First-principles data

1. amorphous InGaZnO4, O atom (neighbours Ga at 1.85 Å (which has 4 O), In at 2.09 Å (5 O), In at 2.23 Å (5 O); 2.83 Å from the defect) at an O vacancy (charge +2; the missing O was bonded to 3 In and 1 Ga; nearest metals In at 2.2 Å, Ga at 2.2 Å, In at 2.4 Å, In at 2.9 Å and Zn at 3.5 Å): LAK on r²SCAN geometries (remark: such values missed their lab check; a learned potential made the glass) ¹⁷O NMR quadrupolar coupling parameter C_Q -4.24 MHz, asymmetry η_Q of the quadrupole coupling tensor 0.56
2. amorphous mixed oxide of indium, gallium and zinc in the atomic proportions 3:1:2, O atom (of a hydroxyl; neighbours Zn at 1.94 Å (which has 4 O), In at 2.23 Å (6 O), Ga at 2.33 Å (5 O); H at 0.980 Å; 0.98 Å from the defect) at interstitial H (charge -1; as a hydroxyl; nearest metals Zn at 2.5 Å, Ga at 2.9 Å, In at 2.9 Å, Ga at 2.9 Å and In at 3.0 Å): r²SCAN (remark: such values missed their lab check; a learned potential made the glass; it may ionize in a larger cell; metals trap two of the electrons, and in HSE06 such forms are almost never as stable as charge +1) ¹⁷O NMR quadrupolar coupling parameter C_Q -5.39 MHz, asymmetry η_Q of the quadrupole coupling tensor 0.54
3. amorphous mixed oxide of indium, gallium and zinc in the atomic proportions 1:3:2, O atom (bonded to 3 Ga and 1 Zn at 1.85 to 2.34 Å), defect-free, quenched sample 1: r²SCAN (remark: such values missed their lab check; a learned potential made the glass) ¹⁷O NMR quadrupolar coupling parameter C_Q -3.88 MHz, asymmetry η_Q of the quadrupole coupling tensor 0.54
4. amorphous mixed oxide of indium, gallium and zinc in the atomic proportions 1:1:2, O atom (bonded to 2 In and 1 Zn; 3.00 Å from the defect) at an O vacancy (charge 0; the missing O was bonded to 1 In and 2 Zn; nearest metals In at 1.8 Å, Zn at 1.8 Å, Zn at 2.2 Å, Zn at 2.8 Å and In at 3.4 Å): r²SCAN (remark: such values missed their lab check; a learned potential made the glass) ¹⁷O NMR quadrupolar coupling parameter C_Q 5.70 MHz, asymmetry η_Q of the quadrupole coupling tensor 0.23